With r2SCAN meta-GGA, we obtain for a Ga atom (neighbours O at 1.85, 1.89 and 1.92 Å; H at 1.56 Å; nearest metal In at 3.05 Å; 1.56 Å from the defect) at an O vacancy holding one H (charge 0; as H on metal; the missing O was bonded to 2 In and 1 Ga; nearest metals In at 2.1 Å, Ga at 2.2 Å, In at 2.4 Å, Zn at 3.8 Å and In at 3.9 Å) in amorphous In-Ga-Zn-O (In:Ga:Zn = 10:1:1) (remark: not checked against measurements; a learned potential made the glass; it may ionize in a larger cell; this method's Ga and In couplings were 30 to 70% too small in two measured radicals; the isotropic part lacks core polarization; this form is never the stable one in HSE06) an isotropic hyperfine parameter for ⁶⁹Ga of 98.0 MHz, a smallest-magnitude principal component of the ⁶⁹Ga HFC tensor of 91.0 MHz, a principal ⁶⁹Ga hyperfine coupling constant of intermediate magnitude of 93.0 MHz and a principal value of A(⁶⁹Ga) with the largest magnitude of 111 MHz.
Calculations on a Ga atom (neighbours O at 1.84, 1.90 and 1.91 Å; nearest metal In at 3.06 Å; 2.83 Å from the defect) with the most spin in its sphere at an O vacancy holding one H (charge 0; as H on metal; the missing O was bonded to 1 In and 2 Ga; nearest metals Ga at 1.8 Å, In at 2.1 Å, Ga at 2.8 Å, In at 3.5 Å and Ga at 3.7 Å) in amorphous indium gallium oxide with an atomic In:Ga ratio of 1:1 with r2SCAN meta-GGA (remark: not checked against measurements; a learned potential made the glass; it may ionize in a larger cell; this method's Ga and In couplings were 30 to 70% too small in two measured radicals; the isotropic part lacks core polarization; this form is never the stable one in HSE06) yield an isotropic hyperfine parameter for ⁶⁹Ga of 3490 MHz, a smallest-magnitude principal component of the ⁶⁹Ga HFC tensor of 3412 MHz, a principal ⁶⁹Ga hyperfine coupling constant of intermediate magnitude of 3414 MHz and a principal value of A(⁶⁹Ga) with the largest magnitude of 3645 MHz.
With r2SCAN meta-GGA, we obtain for the metal with the most spin at an O vacancy holding one H (charge 0; with one electron trapped on metals) in amorphous Ga-Zn oxide (Ga:Zn = 1:5) (remark: not checked against measurements; a learned potential made the glass; this method's Ga and In couplings were 30 to 70% too small in two measured radicals; the isotropic part lacks core polarization; such forms are almost never the stable ones; some sites may ionize in a larger cell; some sites aren't minima in HSE06) a mean isotropic ⁶⁹Ga HFC over 13 sites where that is Ga of 1849 MHz, a lowest isotropic hyperfine coupling of gallium-69 over 13 sites where that is Ga of 806 MHz, a highest isotropic hyperfine coupling of gallium-69 over 13 sites where that is Ga of 3368 MHz and a 1σ of the ⁶⁹Ga Fermi-contact hyperfine coupling across 13 sites where that is Ga of 754 MHz.
Calculations on a Ga atom (neighbours O at 1.83, 1.85 and 1.85 Å; nearest metal Ga at 2.81 Å; 3.41 Å from the defect) with the most spin in its sphere at an O vacancy holding one H (charge 0; as H on metal; the missing O was bonded to 2 Ga and 1 Zn; nearest metals Ga at 1.6 Å, Zn at 1.8 Å, Ga at 3.0 Å, Zn at 3.3 Å and Ga at 3.4 Å) in amorphous Ga-Zn oxide (Ga:Zn = 2:1) with HSE06 on r2SCAN geometries (remark: not checked against measurements; a learned potential made the glass; this method's Ga and In couplings were 30 to 70% too small in two measured radicals; the isotropic part lacks core polarization; this form is never the stable one in HSE06) yield an isotropic hyperfine parameter for ⁶⁹Ga of 1432 MHz, a smallest-magnitude principal component of the ⁶⁹Ga HFC tensor of 1365 MHz, a principal ⁶⁹Ga hyperfine coupling constant of intermediate magnitude of 1368 MHz and a principal value of A(⁶⁹Ga) with the largest magnitude of 1562 MHz.
Calculations on a Ga atom (neighbours O at 1.85, 1.87 and 1.90 Å; H at 1.63 Å; nearest metal Zn at 2.95 Å; 1.63 Å from the defect) at an O vacancy holding one H (charge 0; as H on metal; the missing O was bonded to 3 Ga; nearest metals Ga at 1.9 Å, Ga at 2.0 Å, Ga at 2.4 Å, Zn at 2.9 Å and Zn at 3.4 Å) in amorphous Ga-Zn oxide (Ga:Zn = 1:1) with r2SCAN meta-GGA (remark: not checked against measurements; a learned potential made the glass; it may ionize in a larger cell; this method's Ga and In couplings were 30 to 70% too small in two measured radicals; the isotropic part lacks core polarization; this form is never the stable one in HSE06) yield an isotropic hyperfine parameter for ⁶⁹Ga of 1329 MHz, a smallest-magnitude principal component of the ⁶⁹Ga HFC tensor of 1299 MHz, a principal ⁶⁹Ga hyperfine coupling constant of intermediate magnitude of 1300 MHz and a principal value of A(⁶⁹Ga) with the largest magnitude of 1386 MHz.
With LAK on r2SCAN geometries, we obtain for a Ga atom (neighbours O at 1.79, 1.85 and 1.96 Å; nearest metal Zn at 2.88 Å; 1.83 Å from the defect) with the most spin in its sphere at an O vacancy with one H 3.8 Å away (charge 0; as H on metal; the missing O was bonded to 2 In and 1 Zn; the metals nearest to the vacant site are Zn at 1.6 Å, Ga at 1.8 Å, Zn at 2.2 Å, Zn at 3.1 Å and In at 3.1 Å) in amorphous In-Ga-Zn-O (In:Ga:Zn = 2:1:2) (remark: not checked against measurements; a learned potential made the glass; the isotropic part lacks core polarization; this form is never the stable one in HSE06) an isotropic hyperfine parameter for ⁶⁹Ga of 1506 MHz, a smallest-magnitude principal component of the ⁶⁹Ga HFC tensor of 1438 MHz, a principal ⁶⁹Ga hyperfine coupling constant of intermediate magnitude of 1444 MHz and a principal value of A(⁶⁹Ga) with the largest magnitude of 1637 MHz.
With LAK on r2SCAN geometries, we obtain for a Ga atom (neighbours O at 1.85, 1.94, 1.97, 1.99 and 2.04 Å; nearest metal Ga at 2.84 Å; 4.25 Å from the defect) at an O vacancy with one H 3.6 Å away (charge 0; as H on metal; the missing O was bonded to 3 In and 1 Ga; the metals nearest to the vacant site are Zn at 1.7 Å, Ga at 1.8 Å, In at 2.5 Å, Zn at 2.9 Å and Zn at 3.5 Å) in amorphous In-Ga-Zn-O (In:Ga:Zn = 3:1:2) (remark: not checked against measurements; a learned potential made the glass; the isotropic part lacks core polarization; this form is never the stable one in HSE06) an isotropic hyperfine parameter for ⁶⁹Ga of 46.8 MHz, a smallest-magnitude principal component of the ⁶⁹Ga HFC tensor of 44.9 MHz, a principal ⁶⁹Ga hyperfine coupling constant of intermediate magnitude of 45.2 MHz and a principal value of A(⁶⁹Ga) with the largest magnitude of 50.5 MHz.
Calculations on a Ga atom (neighbours O at 1.83, 1.83, 1.86 and 1.87 Å; nearest metal In at 2.97 Å; 3.98 Å from the defect) at an O vacancy holding one H (charge 0; as H on metal; the missing O was bonded to 1 In and 2 Ga; nearest metals Ga at 1.7 Å, In at 2.2 Å, Ga at 2.9 Å, Ga at 3.2 Å and Ga at 3.6 Å) in amorphous In-Ga-Zn-O (In:Ga:Zn = 1:4:1) with HSE06 on r2SCAN geometries (remark: not checked against measurements; a learned potential made the glass; it may ionize in a larger cell; this method's Ga and In couplings were 30 to 70% too small in two measured radicals; the isotropic part lacks core polarization; this form is never the stable one in HSE06) yield an isotropic hyperfine parameter for ⁶⁹Ga of 116 MHz, a smallest-magnitude principal component of the ⁶⁹Ga HFC tensor of 113 MHz, a principal ⁶⁹Ga hyperfine coupling constant of intermediate magnitude of 113 MHz and a principal value of A(⁶⁹Ga) with the largest magnitude of 122 MHz.
With HSE06 on r2SCAN geometries, we obtain for a Ga atom (neighbours O at 1.88, 1.92, 1.98, 2.03 and 2.04 Å; nearest metal Zn at 3.06 Å; 5.62 Å from the defect) at an O vacancy with one H 2.5 Å away (charge 0; as H on metal; the missing O was bonded to 2 In and 2 Zn; the metals nearest to the vacant site are In at 2.3 Å, Zn at 2.4 Å, Zn at 2.4 Å, In at 2.8 Å and Zn at 2.9 Å) in glassy InGaZnO4 (remark: not checked against measurements; a learned potential made the glass; it may ionize in a larger cell; this method's Ga and In couplings were 30 to 70% too small in two measured radicals; the isotropic part lacks core polarization; this form is never the stable one in HSE06) an isotropic hyperfine parameter for ⁶⁹Ga of 166 MHz, a smallest-magnitude principal component of the ⁶⁹Ga HFC tensor of 162 MHz, a principal ⁶⁹Ga hyperfine coupling constant of intermediate magnitude of 163 MHz and a principal value of A(⁶⁹Ga) with the largest magnitude of 172 MHz.
With r2SCAN meta-GGA, we obtain for a Ga atom (neighbours O at 1.80, 1.83 and 1.90 Å; H at 1.67 Å; nearest metal Ga at 3.15 Å; 1.67 Å from the defect) at an O vacancy holding one H (charge 0; as H on metal; the missing O was bonded to 2 Ga and 1 Zn; nearest metals Ga at 2.0 Å, Zn at 2.0 Å, Ga at 2.1 Å, Ga at 3.4 Å and Zn at 3.9 Å) in amorphous In-Ga-Zn oxide (In:Ga:Zn = 1:3:2) (remark: not checked against measurements; a learned potential made the glass; this method's Ga and In couplings were 30 to 70% too small in two measured radicals; the isotropic part lacks core polarization; this form is never the stable one in HSE06) an isotropic hyperfine parameter for ⁶⁹Ga of 144 MHz, a smallest-magnitude principal component of the ⁶⁹Ga HFC tensor of 136 MHz, a principal ⁶⁹Ga hyperfine coupling constant of intermediate magnitude of 136 MHz and a principal value of A(⁶⁹Ga) with the largest magnitude of 159 MHz.
Calculations on a Ga atom (neighbours O at 1.81, 1.87 and 1.93 Å; nearest metal Ga at 2.97 Å; 1.5 Å from the defect) with the most spin in its sphere at an O vacancy (charge +1; the missing O was bonded to 3 Ga; nearest metals Ga at 1.5 Å, Ga at 1.7 Å, Ga at 3.0 Å, Ga at 3.2 Å and Ga at 3.6 Å) in amorphous gallium zinc oxide with an atomic Ga:Zn ratio of 5:1 with r2SCAN meta-GGA (remark: not checked against measurements; a learned potential made the glass; this method's Ga and In couplings were 30 to 70% too small in two measured radicals; the isotropic part lacks core polarization; this form is never the stable one in HSE06) yield an isotropic hyperfine parameter for ⁶⁹Ga of 1052 MHz, a smallest-magnitude principal component of the ⁶⁹Ga HFC tensor of 995 MHz, a principal ⁶⁹Ga hyperfine coupling constant of intermediate magnitude of 1003 MHz and a principal value of A(⁶⁹Ga) with the largest magnitude of 1158 MHz.
Calculations on a Ga atom (neighbours O at 1.85, 1.85 and 1.88 Å; nearest metal Zn at 2.69 Å; 1.83 Å from the defect) with the most spin in its sphere at an O vacancy holding one H (charge 0; as H on metal; the missing O was bonded to 1 Ga and 3 Zn; nearest metals Zn at 1.6 Å, Ga at 1.8 Å, Zn at 2.2 Å, Zn at 2.7 Å and Zn at 3.5 Å) in amorphous In-Ga-Zn-O (In:Ga:Zn = 1:3:6) with LAK on r2SCAN geometries (remark: not checked against measurements; a learned potential made the glass; the isotropic part lacks core polarization; this form is never the stable one in HSE06) yield an isotropic hyperfine parameter for ⁶⁹Ga of 1511 MHz, a smallest-magnitude principal component of the ⁶⁹Ga HFC tensor of 1440 MHz, a principal ⁶⁹Ga hyperfine coupling constant of intermediate magnitude of 1443 MHz and a principal value of A(⁶⁹Ga) with the largest magnitude of 1649 MHz.
With HSE06 on r2SCAN geometries, we obtain for a Ga atom (neighbours O at 1.81, 1.82 and 1.86 Å; nearest metal Ga at 2.85 Å; 1.35 Å from the defect) at an O vacancy with one H 3.4 Å away (charge 0; as H on metal; the missing O was bonded to 2 Ga and 1 Zn; the metals nearest to the vacant site are Ga at 1.3 Å, Ga at 2.0 Å, Zn at 2.6 Å, Zn at 3.1 Å and Zn at 3.4 Å) in amorphous In-Ga-Zn oxide (In:Ga:Zn = 1:1:2) (remark: not checked against measurements; a learned potential made the glass; this method's Ga and In couplings were 30 to 70% too small in two measured radicals; the isotropic part lacks core polarization; this form is never the stable one in HSE06) an isotropic hyperfine parameter for ⁶⁹Ga of 377 MHz, a smallest-magnitude principal component of the ⁶⁹Ga HFC tensor of 330 MHz, a principal ⁶⁹Ga hyperfine coupling constant of intermediate magnitude of 334 MHz and a principal value of A(⁶⁹Ga) with the largest magnitude of 467 MHz.